DFT results

K on Ge's site in Ge4Se3S (P-1) (an ordered alloy, on the 2i site with 1 S + 2 Se neighbours at a mean 2.53 Å) was studied in DD-RSH-CAM, where its distance from the K atom to its nearest neighbour, S (charge -1) equals 3.07 Å and its displacement of the K atom from the lattice site (charge -1) equals 0.52 Å.